[GGA-PBEsol] monoclinic Cd₂BeSe₃ [No. 9]: K_0 = 59 GPa
[PET-MAD-S 1.6 (machine-learned potential)] trigonal ordered ZnSe₀.₅Te₀.₅ [No. 156], pressure: 0.5 GPa (remark: without LO-TO splitting): highest optical phonon frequency at Γ = 237 cm^-1